Simulation summary

## ordered Hg₀.₆Zn₀.₄Se₀.₂Te₀.₈ (space group Imm2, #44), neutral point defect V_Zn (next to 4 Te), 30-atom host supercell
DFT (PBEsol) results
calculated gap between filled and empty levels: 0.000 eV